Computed values

When one impact of a neutral 50 eV Ar atom on fluorinated monoclinic HfO2(-111), with 18.3 F per nm² (incident along the normal, aimed at a point 0.1 Å from the highest Hf atom, on a line that passes 0.54 Å from F 1.8 Å above the top and 0.10 Å from Hf at the top, slab at 0 K, depths below the host's highest atom, negative above it) is calculated with r2SCAN molecular dynamics (remark: the total energy wasn't well conserved; one trajectory, not a mean), the E_kin,proj(t = 27.5 fs) is 11.50 eV, the E_kin,proj(t = 38.2 fs) is 6.89 eV, the E_kin,proj(t = 70.2 fs) is 7.95 eV, the E_kin,proj(t = 100.7 fs) is 8.27 eV, the E_kin,proj(t = 121.2 fs) is 8.27 eV and the E_kin,proj(t = 152 fs) is 8.31 eV.

We ran r2SCAN molecular dynamics on one impact of a neutral 50 eV Ar atom on Si(100)-(2×1), with one H on each dimer atom (incident at 75° from the normal, on a line that passes 1.98 Å from H 1.4 Å above the top and 1.01 Å from H 1.4 Å above the top, slab at 0 K, depths below the host's highest atom, negative above it) (remark: one trajectory, not a mean) and found that its E_kin,proj(t = 234 fs) is 30.28 eV.

We ran r2SCAN molecular dynamics on one impact of a neutral 50 eV Ar atom on β-Si3N4(0001), 6.0 nm⁻² NH2 + 6.0 nm⁻² NH, + 2.7 nm⁻² HCl (incident along the normal, on a line that passes 1.67 Å from Cl 1.9 Å above the top and 1.51 Å from H 0.5 Å above the top, slab at 0 K, depths below the host's highest atom, negative above it) (remark: one trajectory, not a mean) and found that its E_kin,proj(t = 26.7 fs) is 43.16 eV, its E_kin,proj(t = 31.2 fs) is 42.77 eV, its E_kin,proj(t = 42.1 fs) is 28.56 eV, its E_kin,proj(t = 62.7 fs) is 4.83 eV, its E_kin,proj(t = 146.9 fs) is 0.51 eV and its E_kin,proj(t = 268.5 fs) is 0.09 eV.

When one impact of a neutral 5 eV Cl atom on SiO2 (amorphous, 1.4 free OH/nm²) (incident along the normal, aimed at a point 0.1 Å from the highest Si atom, on a line that passes 1.28 Å from O at the top and 1.96 Å from H 0.1 Å above the top, slab at 0 K, depths below the host's highest atom, negative above it) is calculated with r2SCAN molecular dynamics (remark: the total energy wasn't well conserved; one trajectory, not a mean; a learned potential made the glass), the E_kin,proj(t = 1.3 fs) is 5.09 eV, the E_kin,proj(t = 13.3 fs) is 5.24 eV, the E_kin,proj(t = 25.3 fs) is 4.97 eV, the E_kin,proj(t = 38.8 fs) is 2.44 eV, the E_kin,proj(t = 50.8 fs) is 0.42 eV and the E_kin,proj(t = 77.8 fs) is 0.37 eV.

When one impact of a neutral 5 eV F atom on self-supported h-BN sheet one atomic layer thick (normal incidence, aim point 0.1 Å from the highest-lying B, line–atom distances 0.10 Å (B, at top) and 1.38 Å (N, at top), 0 K, depth = distance below the highest host atom, negative when above) is calculated with r2SCAN molecular dynamics (remark: one trajectory, not a mean), the E_kin,proj(t = 76.8 fs) is 0.82 eV.